Computed values

baddeleyite-type HfO<sub>2</sub>, Hf-site vacancy (VHf) | r2SCAN (remark: the host may rearrange around v_Hf(0); the host may rearrange around v_Hf(-1)) | acceptor ionization energy (0/−1): 1.12 eV
wolframite-type MoMgO<sub>4</sub>, Mo self-interstitial (Mo<sub>i</sub>) | r2SCAN with HSE06 band edges (remark: further charges may be stable) | (+2/+1) charge transition level above the VBM: 2.75 eV | (+2/+1) charge transition level below the CBM: 1.20 eV | (+1/0) charge transition level above the VBM: 3.03 eV | donor ionization energy (+1/0): 0.92 eV
monoclinic ZrO<sub>2</sub> in P2<sub>1</sub>/c, Ta–Si complex (TaZr–SiZr) | PBE0 | (+2/+1) charge transition level above the VBM: 0.94 eV | (+1/−1) charge transition level above the VBM: 5.09 eV
pseudowollastonite-type SrSiO<sub>3</sub>, H at an interstitial site (H<sub>i</sub>) | DD-RSH-CAM | (+1/−1) charge transition level above the VBM: 6.26 eV | (+1/−1) charge transition level below the CBM: 2.67 eV
Mg2P2Se6 in R-3, Br on Se's site | DD-RSH-CAM | (+1/0) charge transition level above the VBM: 1.59 eV | donor ionization energy (+1/0): 1.84 eV | acceptor ionization energy (0/−1): 1.77 eV | (0/−1) charge transition level below the CBM: 1.67 eV
triclinic W<sub>2</sub>Ag<sub>2</sub>O<sub>7</sub> in P-1, substitutional N impurity at the O site (NO), 2i site at (0.11, 0.14, 1.0) | r2SCAN with HSE06 band edges | acceptor ionization energy (0/−1): 0.97 eV | (0/−1) charge transition level below the CBM: 1.88 eV
CdBeTe2 in I-42d, interstitial Be | HSE06 (remark: further charges may be stable) | (+2/0) charge transition level above the VBM: 1.51 eV | (+2/0) charge transition level below the CBM: 1.23 eV | acceptor ionization energy (0/−1): 2.26 eV | (0/−1) charge transition level below the CBM: 0.47 eV | (−1/−2) charge transition level above the VBM: 2.54 eV | (−1/−2) charge transition level below the CBM: 0.20 eV
orthorhombic CdMgTe<sub>2</sub> in Pmn2<sub>1</sub>, antisite Te on the Cd sublattice (TeCd) | HSE06 | (+2/+1) charge transition level above the VBM: 0.26 eV | (+2/+1) charge transition level below the CBM: 2.10 eV | (+1/0) charge transition level above the VBM: 0.54 eV | donor ionization energy (+1/0): 1.81 eV | (0/−2) charge transition level above the VBM: 1.55 eV | (0/−2) charge transition level below the CBM: 0.80 eV